DFT results

With r2SCAN+U, we obtain for rubidium silver copper fluoride (RbAg4Cu3F12) (space group Im-3, cubic) a shortest Cu–F distance of 1.89 Å, a shortest Ag–F distance of 2.35 Å and a shortest Rb–F distance of 3.11 Å. With r²SCAN, we obtain for C2NaO6Yb (space group Pmc2_1, orthorhombic) a Na-site V_zz of 1.48 ×10²¹ V/m², a Na-site field-gradient asymmetry parameter of 0.63, an absolute value of the nuclear quadrupole coupling constant of sodium of 3.71 MHz and a highest ν_NQR(Na) of 1.98 MHz. With r2SCAN shifted to the HSE06 gap, we obtain for ruthenium zirconium germanide (Ru2ZrGe) (space group Fm-3m, cubic) a RI (long-wavelength limit) of 5.04, an electronic dielectric constant of 25.4, a refractive index at a wavelength of 589 nm of 5.37, a direct absorption onset at α = 1 μm⁻¹ of 0.70 eV, a computed absorption onset relative to the band gap of 0.06 eV and a direct absorption onset at α = 10 μm⁻¹ of 1.53 eV. With r²SCAN, we obtain for Cu3Ge2Sc3Si (space group P-62m, hexagonal) a G-modulus of 79.7 GPa, a Young's modulus of 195 GPa, a Poisson's coefficient ν of 0.22, a density ρ of 5.81 g/cm3, a B of 116 GPa and an A^U of 0.13. With r²SCAN, we obtain for GdNi2Sn2 intermetallic (space group P4/nmm, tetragonal) an average volume per atom of 19.3 Å^3/atom. With r²SCAN, we obtain for AlCo2Ir2MgTi2 (space group P-4m2, tetragonal) (remark: metallic, and in good metals electrons carry most of the heat) a bulk/shear modulus ratio of 2.07, a v_l of 5.56 km s⁻¹, a v_t of 3.01 km s⁻¹, an average acoustic velocity of 3.36 km s⁻¹, a Debye temperature (Θ_D) of 418 K and a κ_ph,min of 1.1 W/(m K). Calculations on potassium bismuth uranium sulfide (K2Bi2US6) (space group C2/m, monoclinic) with r2SCAN+rVV10 shifted to the HSE06 gap yield a computed absorption onset relative to the band gap of 0.56 eV, a direct absorption onset at α = 10 μm⁻¹ of 4.44 eV, a direct contribution to the absorption coefficient at 589 nm of 0.00 per μm and an ideal solar cell efficiency for a 0.5 μm thick absorber with direct absorption only of 3.3 %. With r2SCAN+rVV10, we obtain for C28H28O2P2 (space group P-1, triclinic) an average volume per atom of 9.2 Å^3/atom. With r2SCAN+U, we obtain for calcium indium molybdenum fluoride (CaInMoF6) (space group P-31c, trigonal) an incompressibility of 29 GPa. With r²SCAN, we obtain for C12H14AgF6N6P (space group C2/c, monoclinic) a non-SOC r2SCAN band gap of 2.17 eV. Calculations on cesium thorium uranium oxide (Cs3ThU2O9) (space group P3m1, trigonal) with r2SCAN+U yield an enthalpy of formation of -3.12 eV/atom. Calculations on MgNb2Rh3 intermetallic (space group P4/mmm, tetragonal) with r²SCAN yield an enthalpy of formation of -0.48 eV/atom.